First-principles data

At the PBE level, ordered ZnS0.875Se0.125 in P3m1, No. 156 (pressure: 20 GPa) shows a calculated direct band gap of 2.364 eV. According to HSE06@PBE, HfGe2Si3N8 in C2, No. 5 ((001) in-plane biaxial strain of -3%, no out-of-plane cell relaxation) has a calculated direct band gap of 3.381 eV. At the PBEsol+D3(BJ) level, CuTe2I in P21/c, No. 14 shows a calculated direct band gap of 0.846 eV. As measured, it has an optical gap of 1.2 eV (single crystal, 298 K, spectral reflectance). At the PBE level, fluorite-type SnO2 in Fm-3m (on the lattice of ZrO2) shows a calculated direct band gap of 1.686 eV. In the lab, unstrained SnO2 (tetragonal, P42/mnm) shows a band gap of 3.6 eV. According to PBE0, Ga5CuSe8 in P-42m, No. 111 (constrained to the CuIn5Se8 lattice) has a calculated direct band gap of 1.778 eV. At the AM05 level, Pb4SSe2Te in R3m, No. 160 shows a calculated direct band gap of 0.526 eV. According to HSE03, PbNa2O2 in C2/c, No. 15 has a calculated direct band gap of 2.763 eV. According to HSEsol, SnGeS4 in P-3m1 has a calculated direct band gap of 1.764 eV.